{"compound": "ZrHfO4", "space_group": "#7", "system": "nitrogen at an interstitial site, net spin moment: 1 μB for charge +4, 0 μB for charge +3, metastable defect configuration for charge +3", "method": "DD-r²SCAN", "remark": "one charge is never the lowest (negative U); an unsure charge correction; such barriers missed their lab check, and real ones can be far lower", "classical capture barrier from the configuration-coordinate curves (electron capture at charge +4) [eV]": 2.37}